compound  symmetry  system  method  remark  result
InP  F-43m, cubic  ordered substitutional alloy with Te occupying 1/8 of the P sites, neutral In8P7Te cell of symmetry F-43m, in tension along [111], other stresses relaxed  DFT-r2SCAN  -  [1-10] lateral strain at a longitudinal tensile strain of 1% -0.3 %; [1-10] lateral strain at a longitudinal tensile strain of 2.5% -0.7 %; [1-10] lateral strain at a longitudinal tensile strain of 5% -1.3 %; [1-10] lateral strain at a longitudinal tensile strain of 7.5% -1.9 %; [1-10] lateral strain at a longitudinal tensile strain of 10% -2.3 %; [1-10] lateral strain at a longitudinal tensile strain of 12.5% -2.6 %
TiB2  P6/mmm, hexagonal  AlB2-type structure, in tension along [2-1-10], other stresses relaxed  DFT-r2SCAN  past the first instability in r2SCAN  transverse strain perpendicular to the loading direction and to [0001] at 20% tensile strain -0.9 %; transverse strain perpendicular to the loading direction and to [0001] at 22.5% tensile strain -1.1 %; transverse strain perpendicular to the loading direction and to [0001] at 25% tensile strain -1.3 %; transverse strain perpendicular to the loading direction and to [0001] at 27.5% tensile strain -1.4 %; transverse strain perpendicular to the loading direction and to [0001] at 30% tensile strain -1.6 %; transverse strain perpendicular to the loading direction and to [0001] at 32.5% tensile strain -1.9 %